Within DFT (r2SCAN), Ni8SiB2 (No. 12) is found to have an E_form of -0.3 eV per atom.
Within r2SCAN+U, Ba2CeCo2O6 (No. 12) is found to have an E_form of -2.5 eV per atom.
MnFe2Zn6 (No. 12) was studied in DFT (r2SCAN), where its E_form equals 0.0 eV per atom.
K4ScPu3S8 (No. 166) was studied in r2SCAN+rVV10, where its E_form equals -2.0 eV per atom.
Sn2GeTe3 (No. 6) was studied in r2SCAN+rVV10, where its E_form equals -0.2 eV per atom.
Within DFT (r2SCAN), Sc2Pd3Ge2 (No. 12) is found to have an E_form of -0.8 eV per atom.
Sr4CaFe2O6S2 (No. 115) was studied in DFT (r2SCAN), where its E_form equals -2.5 eV per atom.
Sc7Hf2 (P-31m) was studied in DFT (r2SCAN), where its E_form equals 0.1 eV per atom.
ordered K1.5Na0.5FeO4 (No. 164) was studied in r2SCAN+U, where its E_form equals -1.4 eV per atom.
NiIn3 (Pnma) was studied in DFT (r2SCAN), where its E_form equals -0.1 eV per atom.
Within r2SCAN+rVV10, C11H12N4S2 (No. 2) is found to have an E_form of 0.0 eV per atom.
SmRh2Si2 (No. 139) was studied in DFT (r2SCAN), where its E_form equals -1.2 eV per atom.
C12H28BrN (No. 82) was studied in r2SCAN+rVV10, where its E_form equals -0.2 eV per atom.
Within DFT (r2SCAN), europium titanium oxide (EuTiO3) (No. 140) is found to have an E_form of -3.5 eV per atom.
La6Ag2C (No. 14) was studied in DFT (r2SCAN), where its E_form equals -0.2 eV per atom.
InSe3 (P1) was studied in r2SCAN+rVV10, where its E_form equals -0.3 eV per atom.
MgPuN2 (No. 12) was studied in DFT (r2SCAN), where its E_form equals -1.2 eV per atom.
SrAg2ThBr8 (No. 2) was studied in r2SCAN+rVV10, where its E_form equals -1.5 eV per atom.
MnV4S8 (No. 12) was studied in DFT (r2SCAN), where its E_form equals -1.1 eV per atom.
Within r2SCAN+U, LaPu2O6 (No. 8) is found to have an E_form of -3.5 eV per atom.
Within DFT (r2SCAN), Ba2Pt4AuIn3 (No. 115) is found to have an E_form of -0.7 eV per atom.
Within r2SCAN+rVV10, KSrSmBr6 (P-31c) is found to have an E_form of -2.2 eV per atom.
WPd2Pt2 (No. 12) was studied in DFT (r2SCAN), where its E_form equals -0.2 eV per atom.
Within DFT (r2SCAN), Mg2Zr3NiIr2Al (No. 38) is found to have an E_form of -0.6 eV per atom.